Simulation summary

LAK on r²SCAN geometries gives an O atom (bonded to 2 In and 2 Zn at 1.96 to 2.22 Å) in In-Zn-O in the amorphous phase (In:Zn at. ratio 1:1) (defect-free, quenched sample 6) (remark: such values missed their lab check; a learned potential made the glass; the sign means little, as η is near 1) a ¹⁷O quadrupolar coupling constant C_Q of 1.88 MHz.
one-shot HSE06 on r²SCAN+rVV10 orbitals and geometries gives a freestanding ZrO2 membrane with (101) faces and 6 cation layers, derived from the tetragonal P42/nmc polymorph (indexed on a 3.6 × 3.6 × 5.2 Å cell, with 2 H2O taken up on each face, doped with 1 Ti for Zr per 45 Å² cell, dopants in the outermost cation layer) (remark: not checked against measurements; sensitive to the arrangement of H; the k-mesh can miss a band edge) an IP (surface near the dopants) of 7.93 eV, a VBM depth below the far-side vacuum level of 7.69 eV, a χ (dopant-side surface) of 2.42 eV, an electron affinity of the far surface of 2.18 eV and a calculated band gap (counting any surface states) of 5.51 eV.
ωB97M-V//ωB97X-D3(BJ) predicts that gas-phase protolytic ligand exchange between Ga(CH3)3 and CH3CH(CH3)OH forming Ga(CH3CH(CH3)O)(CH3)2 and CH4 (remark: this method missed its lab check on activation energies) has an enthalpy of activation at 298 K (singlet pathway, from separated reactants) of 29.4 kJ/mol.
RPBE predicts that an O3≡Si• dangling bond near the SiO2/Si0.75Ge0.25(110) interface, with the Si0.75Ge0.25 pseudomorphically strained to Si (4.3 Å into the amorphous SiO2 from interface 2, total charge 0, reaction: Si-H + HCl → Si-Cl + H2) (remark: one path at one site in one model; not checked against measurements) has a transition-state energy relative to the isolated neutral passivated site and gas-phase HCl of 2.87 eV, a final-state energy minus the summed energies of the separate neutral passivated site and gas-phase HCl molecule of 0.38 eV and a ΔE(∞), reactants and products each at infinite separation of 0.00 eV.
r2SCAN gives an As vacancy near the HfO2/Ga-terminated GaAs(001) interface (4.7 Å into the GaAs from interface 1, the upper cation-terminated (001) face of GaAs against HfO2, at a site bonded to 4 Ga) (remark: one site in one model; one charge is only metastable; the defect moves or rebonds away from this site; not converged with the cell's size; the same calculation in HSE06 missed its lab check) a -1/-2 CTL relative to the GaAs VBM of 0.89 eV.
r²SCAN on r²SCAN+rVV10 geometries predicts that the reaction P=O + HCl → P(Cl)-OH of one molecule with one P=O bond in P-doped amorphous SiO2 (PSG) with eight Si atoms for every P atom (simulation cell Si32P4O74) (mean over 3 typical bonds) (remark: barely checked against measurements; the glass is a bond-switching model; probably about 0.2 eV too low, to judge by coupled cluster on molecules; many such bonds gave no path) has a transition state energy E_TS (referenced to the free gas and pristine glass) of 1.51 eV and an energy barrier relative to the most stable pre-reaction complex at the bond of 1.49 eV.
HSE06 ΔSCF on r²SCAN geometries gives the Cd_{Ga}–N_{P} pair in zinc-blende gallium phosphide (charge -1, atom: N with 3 Ga at 1.99 Å and 1 Cd at 2.31 Å, part of the defect) (remark: such values missed their lab check; one k-point can split like atoms by about 0.3 eV) a N 1s binding energy minus that of nitrogen substituting for phosphorus in charge state 0 of -0.84 eV.
HSE06 ΔSCF on r²SCAN geometries gives Hf on Si's site next to interstitial O in beta-Si3N4 [P63/m] (charge -2, atom: Hf with 5 N at 2.00 to 2.95 Å and 1 O at 2.05 Å, part of the defect) (remark: such values missed their lab check, which had only other elements; the frozen core may make Hf's shifts 10 to 20% too large) a Hf 4f binding energy minus that of hafnium substituting for silicon in charge state 0 of -1.04 eV.